Calculated properties

CrAu4(110) (I4/m), 13.8 Å thick layer by GGA-PBE → density of states N(E) averaged over approximately EF ± 0.2 eV 0.470 states/eV per atom, degree of spin polarisation around EF 32.73 %, largest on-site spin moment 3.408 μ_B
NiAs-type iron(II) telluride by GGA-PBEsol → cell parameter a 4.064 Å, c-axis length 4.981 Å, crystallographic density Dx 8.551 g/cm^3, mean nearest-neighbour (NN) spacing 2.573 Å, shortest interatomic distance d_min 2.491 Å [measured: a = 3.808, c = 5.662 Å (NiAs type); FeTe (P4/nmm): density = 6.8 g/cm³]
HSnPO3 (Cc), 2D form, 2 ML by r²SCAN+rVV10 → E_vac − E_CBM 2.21 eV
Ba5P4 (Pnma), (001) surface, 8.4 Å film by GGA-PBEsol → mean nearest-neighbour (NN) spacing 2.917 Å, slab thickness d between the centres of the outermost atoms 6.604 Å, shortest interatomic distance d_min 2.252 Å